{"compound": "Sr2Ca2As2O", "space_group": "I4/mmm", "system": "electrons", "method": "r2SCAN+SOC", "S (600 K, doping 1e+18 cm⁻³) [uV/K]": -446, "S (600 K, doping 1e+19 cm⁻³) [uV/K]": -254, "S (600 K, doping 1e+20 cm⁻³) [uV/K]": -96}
{"compound": "Cd5TeS4", "space_group": "I-4m2", "system": "holes", "method": "r2SCAN+SOC", "remark": "The undoped crystal's own electrons and holes change the coefficient by 10 μV/K or more up to 10¹⁸ per cm³ at 900 K, and the second set's often at heavier doping and lower temperature too. Those values hang on the gap, and on giving electrons and holes the same relaxation time. r2SCAN usually makes a gap too narrow. HSE06 gives these bands a gap of 1.21 eV", "peak relaxation-time-normalized power factor at 300 K [×10¹⁰ W/(m K² s)]": 27, "peak relaxation-time-normalized power factor at 600 K [×10¹⁰ W/(m K² s)]": 43, "peak relaxation-time-normalized power factor at 900 K [×10¹⁰ W/(m K² s)]": 53}
{"compound": "C₄H₈MnN₂O₆", "space_group": "No. 15", "method": "r2SCAN+U+rVV10", "average frequency weighted by the N partial VDOS [cm^-1]": 650, "average frequency weighted by the H partial VDOS [cm^-1]": 1676, "average frequency weighted by the Mn partial VDOS [cm^-1]": 189, "average frequency weighted by the C partial VDOS [cm^-1]": 904, "average frequency weighted by the O partial VDOS [cm^-1]": 463}
{"compound": "CdSbS₂Br", "space_group": "No. 12", "method": "r2SCAN+rVV10", "distance between the nearest antimony and sulfur atoms [Å]": 2.49, "distance between the nearest cadmium and sulfur atoms [Å]": 2.60, "distance between the nearest cadmium and bromine atoms [Å]": 2.75}
{"compound": "GaMg₂CuSe₄", "space_group": "No. 121", "method": "r2SCAN meta-GGA", "maximum longitudinal piezoelectric stress coefficient [C/m²]": 0.16, "effective d33 along the optimum direction [pC/N]": 2.7, "maximum shear piezoelectric charge constant [pC/N]": 5.7, "magnitude of the hydrostatic piezoelectric strain constant [pC/N]": 0.0, "maximum longitudinal piezoelectric voltage coefficient [mV m/N]": 35.6, "highest thickness coupling coefficient k_t² [%]": 0.3}
{"compound": "ordered Sr₀.₇₅Ca₀.₂₅Se", "space_group": "No. 65", "system": "hole-type charge carriers", "method": "r2SCAN+SOC", "S (300 K, doping 1e+18 cm⁻³) [uV/K]": 500, "S (300 K, doping 1e+19 cm⁻³) [uV/K]": 304, "S (300 K, doping 1e+20 cm⁻³) [uV/K]": 129, "S (300 K, doping 1e+21 cm⁻³) [uV/K]": 40}
{"compound": "C₁₀H₁₀CuN₆O₆", "space_group": "No. 2", "method": "r2SCAN+rVV10 and HSE06", "ε∞": 2.69, "ionic contribution to the dielectric constant": 0.92, "index of refraction (n)": 1.64, "birefringence magnitude": 0.240, "sub-gap reflectivity R": 0.059, "electronic dipole polarizability [Å³ per formula unit]": 29.8}
{"compound": "ZnSiAsP", "space_group": "No. 9", "method": "r2SCAN meta-GGA", "second-order elastic constant C44 [GPa]": 70.4, "second-order elastic constant C55 [GPa]": 70.5, "second-order elastic constant C66 [GPa]": 39.6, "second-order elastic constant C15 [GPa]": -0.8, "second-order elastic constant C25 [GPa]": 1.2, "second-order elastic constant C35 [GPa]": -1.1}
{"compound": "VSe₅", "space_group": "No. 63", "system": "at 600 K", "method": "r2SCAN+rVV10", "remark": "metallic, and in good metals electrons carry most of the heat; the lattice part leaves out scattering by electrons, so may be too high", "κL,a [W/mK]": 4.1, "b-axis lattice thermal conductivity [W/mK]": 0.55, "phonon thermal conductivity parallel to c [W/mK]": 1.9}
{"compound": "NiZr₂As", "space_group": "No. 11", "method": "r2SCAN meta-GGA", "Tc assuming an effective Coulomb repulsion μ* of 0.10 [K]": 0.35, "Tc assuming an effective Coulomb repulsion μ* of 0.16 [K]": 0.00}
{"compound": "MgTe₂O₅", "space_group": "No. 60", "system": "electron transport", "method": "HSE06+SOC", "S (900 K, doping 1e+18 cm⁻³) [uV/K]": -699, "S (900 K, doping 1e+19 cm⁻³) [uV/K]": -501, "S (900 K, doping 1e+20 cm⁻³) [uV/K]": -306, "S (900 K, doping 1e+21 cm⁻³) [uV/K]": -130}
{"compound": "FrK4F5", "space_group": "C2/m", "method": "r2SCAN meta-GGA", "specific heat at constant volume at 298 K [J g⁻¹ K⁻¹]": 0.501}
{"compound": "beta-SnS", "system": "hole-type charge carriers", "method": "r2SCAN+SOC", "remark": "The undoped crystal's own electrons and holes change the coefficient by 10 μV/K or more up to 10¹⁸ per cm³ at 600 K and up to 10¹⁹ at 900 K, and the second set's often at heavier doping and lower temperature too. Those values hang on the gap, and on giving electrons and holes the same relaxation time. r2SCAN usually makes a gap too narrow. HSE06 gives these bands a gap of 0.55 eV", "peak relaxation-time-normalized power factor at 300 K [×10¹⁰ W/(m K² s)]": 7.2, "peak relaxation-time-normalized power factor at 600 K [×10¹⁰ W/(m K² s)]": 22, "peak relaxation-time-normalized power factor at 900 K [×10¹⁰ W/(m K² s)]": 41}
{"compound": "MnTeO₃", "space_group": "No. 62", "method": "r2SCAN+U", "rms atomic displacement of manganese per Cartesian direction at 298 K [Å]": 0.092, "rms atomic displacement of tellurium per Cartesian direction at 298 K [Å]": 0.076, "rms atomic displacement of oxygen per Cartesian direction at 298 K [Å]": 0.094}
{"compound": "Co₃Fe₂Mn", "space_group": "No. 123", "method": "r2SCAN meta-GGA", "u_rms,∥c(Mn, 298 K) [Å]": 0.058, "root-mean-square displacement of manganese perpendicular to the c axis at 298 K [Å]": 0.058, "u_rms,∥c(Fe, 298 K) [Å]": 0.058, "root-mean-square displacement of iron perpendicular to the c axis at 298 K [Å]": 0.057, "u_rms,∥c(Co, 298 K) [Å]": 0.057, "root-mean-square displacement of cobalt perpendicular to the c axis at 298 K [Å]": 0.057}
{"compound": "CaSrBa₂Sb₂O", "space_group": "No. 71", "system": "hole-type charge carriers", "method": "HSE06+SOC", "S (900 K, doping 1e+18 cm⁻³) [uV/K]": 444, "S (900 K, doping 1e+19 cm⁻³) [uV/K]": 326, "S (900 K, doping 1e+20 cm⁻³) [uV/K]": 145, "S (900 K, doping 1e+21 cm⁻³) [uV/K]": 61}